First-principles data

HISS run on monoclinic GaIn₂As₂P (#8) finished: calculated band-gap energy = 1.24 eV
DFT (PBEsol) run on rhombohedral MnTi₂B₆ (#166) finished: net magnetic moment μ = 0.24 Bohr magnetons per atom
PBEsol+DMFT run on ScNiC2 (P4/nmm) finished: largest lasting magnetic moment of any d shell in the paramagnetic regime = 0.068 Bohr magnetons, largest instantaneous d-electron local moment = 1.037 Bohr magnetons, quasi-particle mass in units of the bare band mass = 1.175
r2SCAN+D3(BJ)+SOC run on tetragonal CdCa₄Ba (#123), +3% (001) biaxial strain finished: DOS near E_F (about ±0.2 eV) = 0.946 states/eV per atom, half-trace of the in-plane stress tensor (compression negative) = 0.704 GPa
hybrid DFT (HSE06) run on RhPt2Sn2 (P-3m1) (remark: doubtful: the cell is unstable against strain in DFT) finished: single-crystal elastic constant C11 = 164.8 GPa, single-crystal elastic constant C12 = 209.3 GPa, single-crystal elastic constant C13 = 84.69 GPa, single-crystal elastic constant C33 = 232.6 GPa, single-crystal elastic constant C44 = 20.25 GPa
DFT (PBEsol) run on PdCuGa4 (P4/mmm) finished: bulk modulus K = 101 GPa
DFT (PBEsol) run on monoclinic ordered InAs₀.₂Sb₀.₈ (#8) finished: Voigt–Reuss–Hill shear modulus = 21.56 GPa, Hill Young's modulus E_H = 55.74 GPa, Poisson's ratio from the Hill-averaged bulk and shear moduli = 0.293, empirical-model Hv = 3.255 GPa, isotropic aggregate V_P = 3.602 km/s, speed of sound (shear waves, polycrystal) = 1.949 km/s
DFT (r2SCAN) run on triclinic In₂P₂S₂Te₅Se (#1), +1% axial strain in the [010] direction (remark: doubtful) finished: static k value = 12.6
PET-OMAD-S (machine-learned potential) run on hexagonal GaCuSr (#194) finished: single-crystal elastic constant C44 = 21.27 GPa, Poisson's ratio from the Hill-averaged bulk and shear moduli = 0.339, isotropic aggregate V_P = 3.429 km/s, speed of sound (shear waves, polycrystal) = 1.691 km/s, Debye temperature (elastic) = 198.0 K
DFT (PBEsol) run on orthorhombic NaTe (#55) finished: volume per atom = 27.7 Å3/atom
SCAN run on cubic ScLiC (#216), uniaxial [111] strain of +2%, laterally clamped finished: ΔE vs. the undeformed cell = 2.296 meV per atom, applied uniaxial stress (σ > 0 for tension) = 3.401 GPa
DFT (r2SCAN) run on AgCu2PS4 (Pmn21), +1.6% uniaxial strain along [010] (remark: without LO-TO splitting) finished: ω_max(Γ) = 499 cm⁻¹
DFT (r2SCAN) run on monoclinic Li₂RbCs₃P₂ (#6) finished: electron effective mass = 0.25 m0
DFT (PBEsol) run on tetragonal AlBiO₂S (#99) finished: Debye temperature (elastic) = 387.2 K
GW (G0W0@HSE06) run on monoclinic In₃AlGaBAs₆ (#8) finished: calculated band-gap energy = 0.79 eV
DFT (PBEsol) run on monoclinic Sn₂Sc₆SiTe₃ (#12), at 0.5 GPa (remark: without LO-TO splitting) finished: ω_max(Γ) = 308 cm⁻¹
DFT (PBEsol) run on Ti4CP2N (P-3m1) finished: bulk modulus K = 206 GPa
GFN1-xTB (tight binding) run on monoclinic Ga₅NPAs₃ (#8) finished: volume per atom = 21.0 Å3/atom
rMGGAC run on triclinic As₂OSeS (#1) finished: electron effective mass = 0.31 m0
DFT (PBEsol) run on monoclinic Al₃InN₂As₂ (#8), constrained to the GaAl₃N₂As₂ lattice finished: lowest q = 0 optical phonon frequency ν_opt (minus sign if imaginary) = -38.15 cm⁻¹
DFT (PBEsol) run on monoclinic AlAg (#10) finished: λ_e-ph = 0.399, electron mean free path at 300 K = 11.94 nm
WC run on tetragonal AuAg₂Hf (#139) finished: volume per atom = 17.5 Å3/atom
B3LYP run on trigonal LuBaO₆Cl (#149) finished: calculated lowest direct band-gap energy E_dir = 3.279 eV
DFT (PBEsol) run on tetragonal Ag₃LiI₄ (#121) finished: Debye temperature (elastic) = 110.0 K